Computed values

According to SCAN+rVV10, YSr₂O₃ (space group P3̄m1, trigonal) (P-3m1 order with 33% unlike pairs) has a DOS within ~0.4 eV of EF of 0.226 states/eV per atom.
According to WC, CrCuBaAs₂ (space group I4̄m2, tetragonal) (spins 120° spiral) has a DOS within ~0.4 eV of EF of 0.705 states/eV per atom, a largest atomic spin magnetic moment of 2.780 μB and an energy relative to the ferromagnetically initialized state of 275.0 meV per Cr atom.
At the PBEsol+SOC level, Al₇Ni₂Co₃Pt₂ (space group P2/m, monoclinic) (+4.5% shear strain between [010] and [100]) shows a DOS within ~0.4 eV of EF of 0.519 states/eV per atom, a largest atomic spin magnetic moment of 0.526 μB and a maximum absolute local orbital moment of 0.021 μB.
At the DFT (PBEsol) level, Cd₃SeTe₂ (space group C2/c, monoclinic) shows a DOS within ~0.4 eV of EF of 0.372 states/eV per atom.
At the DFT (PBEsol) level, ZnIr₂YLa (space group Pmmn, orthorhombic) (at 3 GPa) shows a DOS within ~0.4 eV of EF of 0.576 states/eV per atom.
According to DFT-LDA, hcp Lu has a DOS within ~0.4 eV of EF of 1.417 states/eV per atom.
According to rSCAN, Ru3PtNi2 (space group Pmma) has a DOS within ~0.4 eV of EF of 1.369 states/eV per atom.
According to revTPSS, W₂V₂S₇Te (space group P3m1, trigonal) (on the lattice of Nb2W2S7Te) has a DOS within ~0.4 eV of EF of 0.262 states/eV per atom, an electron spin polarization in an energy window around EF of -31.11 % and a largest atomic spin magnetic moment of 0.849 μB.
At the r2SCAN meta-GGA level, PtAu (space group Cmmm) shows a DOS within ~0.4 eV of EF of 0.585 states/eV per atom.
According to vdW-DF-cx, Sn₅Te₆ (space group R3̄m, rhombohedral) has a DOS within ~0.4 eV of EF of 0.465 states/eV per atom.
At the DFT-LDA level, Co₈Ru₄W₂MoNb (space group I4mm, tetragonal) (at 5 GPa) shows a DOS within ~0.4 eV of EF of 0.892 states/eV per atom.
At the DFT (PBEsol) level, μ-Ni₆Ta₇ shows a DOS within ~0.4 eV of EF of 0.931 states/eV per atom, a shear modulus (VRH average) of 106.7 GPa, a polycrystalline Young's modulus (Hill) of 278.1 GPa, a c11 of 399.1 GPa, a c12 of 156.9 GPa and a c13 of 148.1 GPa.